Computed values

tetragonal Mg2HgN2 (I4/mmm, No. 139) by r²SCAN → DOS within ~0.2 eV of EF 0.156 states/eV per atom